{"formula": "zinc selenide", "case": "thin film exposing the (101̄0) face, thickness t ≈ 10 Å", "xc": "LDA", "E_vac − E_CBM [eV]": 4.32}
{"formula": "trigonal InAl₂P₂As", "sg": "P3m1", "case": "(112̄0)-oriented surface, 4.0 Å thin film", "xc": "PBE", "E_vac − E_CBM [eV]": 3.82}
{"formula": "orthorhombic GaAl₂AsSb₂", "sg": "Imm2", "case": "(010)-oriented surface, 19.1 Å thin film", "xc": "PBE", "E_vac − E_CBM [eV]": 4.24}
{"formula": "rhombohedral GeSb₂SeTe₃", "sg": "R3m", "case": "freestanding sheet, 1 layer thick", "xc": "LDA", "remark": "doubtful", "E_vac − E_CBM [eV]": 4.96}
{"formula": "Ge4H", "case": "sheet, with Br for the outermost H", "xc": "PBEsol", "E_vac − E_CBM [eV]": 5.28}
{"formula": "hexagonal sodium phosphide", "sg": "P6₃/mmc", "case": "(0001)-oriented surface, 17.7 Å thin film", "xc": "PBE", "E_vac − E_CBM [eV]": 2.21}
{"formula": "rhombohedral Al₂NP", "sg": "R3m", "case": "(112̄0)-oriented surface, 6.9 Å thin film", "xc": "PBE", "E_vac − E_CBM [eV]": 3.88}
{"formula": "Al2Ge2O7", "sg": "C2/c", "case": "(001) surface, 4.6 Å film", "xc": "r2SCAN+rVV10", "E_vac − E_CBM [eV]": 3.03}
{"formula": "Mg3P2", "sg": "P-3m1", "case": "(11-20) surface, 6.2 Å film", "xc": "PBE", "E_vac − E_CBM [eV]": 3.92}
{"formula": "orthorhombic sodium selenate", "sg": "Fddd", "case": "(010)-oriented surface, 12.9 Å thin film", "xc": "r2SCAN", "E_vac − E_CBM [eV]": 3.38}
{"formula": "NaCl-type barium selenide", "case": "(110)-oriented surface, 13.9 Å thin film", "xc": "PBEsol+D3", "E_vac − E_CBM [eV]": 2.18, "measured": "BaSe (cubic, Fm-3m): electron affinity = 0.95 eV (298 K)"}
{"formula": "monoclinic hafnium titanate", "sg": "Pc", "case": "(010)-oriented surface, 4.9 Å thin film", "xc": "LDA", "E_vac − E_CBM [eV]": 4.62}
{"formula": "GST124", "case": "neutral Te vacancy (V_Te) (next to 6 Sb) in a sheet, 28-site supercell", "xc": "HSE06@PBE", "remark": "doubtful: the step to a band edge, which was taken from another method's bands, may not hold here", "E_vac − E_CBM [eV]": 4.38}
{"formula": "Sb3GaSe4Te2", "case": "sheet", "xc": "PBE+D3(BJ)", "remark": "doubtful", "E_vac − E_CBM [eV]": 4.61}
{"formula": "B3 titanium carbide", "case": "(110)-oriented surface, 8.3 Å thin film", "xc": "HSE06", "remark": "doubtful: the step to a band edge, which was taken from another method's bands, may not hold here", "E_vac − E_CBM [eV]": 3.08}
{"formula": "PbSe", "sg": "Cmcm", "case": "sheet, 3 layers", "xc": "PBE0@PBE", "E_vac − E_CBM [eV]": 3.08, "measured": "PbSe (Fm-3m): electron affinity = 4.2 eV"}
{"formula": "zinc-blende InSb", "sg": "F-43m", "case": "(110) surface, 9.2 Å film", "xc": "HSE03", "E_vac − E_CBM [eV]": 3.65, "measured": "electron affinity = 4.59 eV (single crystal, (110) face, photoelectric threshold minus gap)"}
{"formula": "BiSbTe3", "sg": "P2/m", "case": "sheet, 1 layer", "xc": "PBEsol+D3(BJ)", "E_vac − E_CBM [eV]": 4.36}
{"formula": "ZrO2", "sg": "Pca21", "case": "(100) surface, 7.9 Å film", "xc": "RPBE", "E_vac − E_CBM [eV]": 3.43, "measured": "ZrO2 (phase not stated): electron affinity = 2.07 eV"}
{"formula": "monoclinic AlB₃N₃P", "sg": "Cm", "case": "(010)-oriented surface, 4.2 Å thin film", "xc": "HSE06@PBE", "E_vac − E_CBM [eV]": 4.34}
{"formula": "rhombohedral cesium oxide", "sg": "R3̄m", "case": "(112̄0)-oriented surface, 8.5 Å thin film", "xc": "PBE", "E_vac − E_CBM [eV]": 1.41, "measured": "Cs2O (R-3m): electron affinity = 0.6 eV (approximate)"}
{"formula": "rhombohedral InAlSe₃", "sg": "R32", "case": "(101̄0)-oriented surface, 5.9 Å thin film", "xc": "PBE", "E_vac − E_CBM [eV]": 4.41}
{"formula": "tetragonal sodium perrhenate", "sg": "I4₁/a", "case": "(001)-oriented surface, 5.8 Å thin film", "xc": "optB88-vdW", "E_vac − E_CBM [eV]": 4.56}
{"formula": "monoclinic HfZrSeS₅", "sg": "Pm", "case": "freestanding sheet, 2 monolayers", "xc": "r2SCAN+rVV10", "remark": "doubtful", "E_vac − E_CBM [eV]": 4.99}
{"formula": "yttrium oxide", "case": "thin film exposing the (100) face, t ≈ 11 Å, outermost O atoms replaced with Se", "xc": "HSE06@PBE", "E_vac − E_CBM [eV]": 2.90}
{"formula": "orthorhombic arsenic", "sg": "Cmce", "case": "freestanding sheet, 1 layer thick", "xc": "PBE+D3(BJ)", "E_vac − E_CBM [eV]": 3.80}
{"formula": "HfZrO4", "sg": "Pc", "case": "(010) surface, 10.5 Å film", "xc": "LDA", "remark": "doubtful: the cells may differ in a second way, such as a distortion that only some of them made, so their differences needn't come from the stated change", "E_vac − E_CBM [eV]": 3.72}
{"formula": "rhombohedral Zn₂SeTe", "sg": "R3m", "case": "(112̄0)-oriented surface, 4.1 Å thin film", "xc": "PBE+D3", "E_vac − E_CBM [eV]": 2.58}
{"formula": "1T-tin diselenide", "sg": "P3̄m1", "case": "freestanding sheet, 2 monolayers", "xc": "r2SCAN+rVV10", "E_vac − E_CBM [eV]": 5.36, "measured": "SnSe2 (P-3m1): electron affinity = 5.18 eV (n-type)"}
{"formula": "orthorhombic lead metastannate", "sg": "Cmcm", "case": "(110)-oriented surface, 9.3 Å thin film", "xc": "r2SCAN", "E_vac − E_CBM [eV]": 3.46}
{"formula": "sinoite (disilicon dinitride oxide)", "case": "(110)-oriented surface, 14.2 Å thin film", "xc": "RPBE", "E_vac − E_CBM [eV]": 2.89}
{"formula": "rhombohedral indium monotelluride", "sg": "R3m", "case": "freestanding sheet, 1 layer thick", "xc": "HSE06@PBE", "E_vac − E_CBM [eV]": 3.58}